| Compound | Case | Theory | Remark | Result |
|---|---|---|---|---|
| wet-etch step in which aqueous F⁻ breaks the Si-Sn bond of the SiGeSn cluster model SiH₂(OH)-SnH₃ | 3 additional explicit water molecules, 1 M etchant, associative mechanism | ωB97M-V/C-PCM//B3LYP-D4 | this method missed its lab check; the change with temperature is unreliable; rough, as its top isn't a saddle | per-bond log10 TST rate (rate in s⁻¹) for 1 M etchant at T = 80 °C 7.1 |
| aqueous F⁻-assisted H₂O₂ oxidation of the Si-Si bond of Si(SiH₃)₃-SiH₃, a cluster model for silicon | +3 explicit H2O, [preassociated etchant] = 1 M, stepwise oxidation | ωB97M-V/C-PCM//B3LYP-D4 | this method missed its lab check; the change with temperature is unreliable | log10 of the Eyring rate constant per bond (s⁻¹) at 80 °C and 1 M preassociated etchant -1.8 |
| H₃PO₄-induced splitting of InCl₂(H₂O)-AsH₂ (InAs model cluster) at its In–As bond under aqueous conditions | microsolvated by 3 extra waters, 1 mol/L etchant, metal binds the entering ligand first | r2SCAN-D4/SMD//B3LYP-D4 | this method missed its lab check; the metal has fewer neighbors than in many solids, so may react far more easily than its film; the metal may hold too few waters; ωB97M-V's barriers on metals are below measured ones | per-bond log10 TST rate (rate in s⁻¹) for 1 M etchant at T = 25 °C 2.0 |
| the aqueous cleavage of the Si-N bond of SiH(OH)2-NHSiH3 (a cluster model of silicon nitride) by HF with H3PO4 | 3 further explicit waters, etchant at 1 mol/L, its parts already together, associative path | ωB97M-V/C-PCM//B3LYP-D4 | this method missed its lab check; the change with temperature is unreliable; ωB97M-V's Si-N barriers are far below those from measured etch rates | log10 of the Eyring rate constant per bond (s⁻¹) at 80 °C and 1 M preassociated etchant 4.1; log10 of the Eyring rate constant per bond (s⁻¹) at 160 °C and 1 M preassociated etchant 3.8 |